DFT results

AlAg3Sr2 in #8, in the unit cell of Sr2Zn3Al by PBEsol -> density of states within about 0.2 eV of the Fermi level 0.598 states/eV per atom, Drude plasma energy (mean over directions) 3.281 eV, resistivity times mean free path, ρλ (mean over directions) 20.89 10⁻¹⁶ Ω m²
Ga4AsPSb2 in #82 by SCAN -> hole mass (harmonic mean over directions) 0.083 m_e
Sn2La4Ca2CN in #139 by LDA (VWN) (remark: doubtful: it includes the strain energy of another functional's geometry) -> energy of mixing from CaLa2SnN and CaLa2SnC in the P4/mmm structure -4.476 meV/atom
AlLa in #11 by r²SCAN -> volume 30.0 Å³/atom
Na2AcYS4 in P2/m, at 3 GPa by MS-PBEl -> calculated smallest direct gap 2.840 eV
GaZn2Sr in #166 by PBEsol -> formation energy -0.24 eV/atom
AlBN2 in #115, under biaxial strain of +1% in the (001) plane by r²SCAN -> calculated band gap 3.29 eV
Na4H3F in #139 by PBEsol -> elastic Debye temperature 489.9 K
TlK2Cl3 in #71, (100) in-plane biaxial strain of +1.5%, no out-of-plane cell relaxation by TASK -> calculated band gap 5.97 eV
PtLa2Te in #166 by rev-vdW-DF2 -> lowest optical phonon at the zone centre (negative if imaginary) 78.92 cm⁻¹
tetrarooseveltite (BiAsO4), (110) in-plane biaxial strain of -1.5%, no out-of-plane cell relaxation by PBEsol -> energy relative to the unstrained cell 5.828 meV/atom, mean in-plane stress, positive in tension -5.142 GPa
MgNaRbSe2 in #119 by r²SCAN -> hole mass (harmonic mean over directions) 1.224 m_e
Rh3CoSe8 in #166 by LDA (remark: doubtful: it includes the strain energy of another functional's geometry) -> formation energy -0.25 eV/atom
RuZr2Si2 in #127 by PET-OMat-S (machine-learned potential) -> bulk modulus 166 GPa
Al4GaInN3P3 in #8, uniaxially strained by +1.5% along [100] by r²SCAN0+SOC -> volume 15.7 Å³/atom
GaInSc2N4 in #166 by PBEsol -> mean electron effective mass 0.59 m_e